First-principles data

According to ωB97X-D3(BJ), gaseous TaOCl3 (name: trichlorooxotantalum) has a Ta–O distance of 1.696 angstrom, a central atom–ligand distance d(Ta–Cl) of 2.280 angstrom, a Cl–Ta–Cl valence angle of 111 ° and a chlorine–tantalum–oxygen angle of 108 °.

At the PBE0-D3(BJ) level, gaseous Ta(OH)3 shows a coordination bond length Ta-O, central atom to ligand of 1.854 angstrom, an intrinsic atomic orbital charge on the central Ta of 0.99 e and a Bader charge of the central Ta atom of 1.91 e.

At the B3LYP-D4/C-PCM level, the third transition state in the aqueous cleavage of the Ta-O bond of TaO(OH)2-OTaO(OH)2 (a cluster model of Ta2O5) by two HF (3 further explicit waters, etchant at 1 mol/L, its parts already together, a path on which the metal first binds the new group; at this point: 2 H transfers) shows a tantalum–oxygen separation along the bond to the leaving group of 2.001 angstrom and an abs(ν$_{imag}$) of 123 cm-1.

According to B3LYP-D4/C-PCM, the first transition state in the aqueous cleavage of the Ta-O bond of TaO(OH)2-OTaO(OH)2 (a cluster model of Ta2O5) by H2O2 (keeping its O-O bond) (3 further explicit waters, etchant at 1 mol/L, a path on which the metal first binds the new group; at this point: Ta-O forms) has a tantalum–oxygen separation along the bond to the leaving group of 1.904 angstrom, an abs(ν$_{imag}$) of 72 cm-1, a bond-forming Ta–O distance of 3.151 angstrom and an angle of the bond being formed to the leaving-group bond of 74 °.

According to ωB97X-D3(BJ), gaseous Ta(O)Me2⁻ (singlet, anion of: dimethyloxotantalum) has a Ta–O distance of 1.737 angstrom, a central atom–ligand distance d(Ta–C) of 2.194 angstrom, a C–Ta–C valence angle of 132 °, a smallest angle subtended at tantalum by its carbon and oxygen neighbours of 111 ° and a largest carbon–tantalum–oxygen bond angle of 112 °.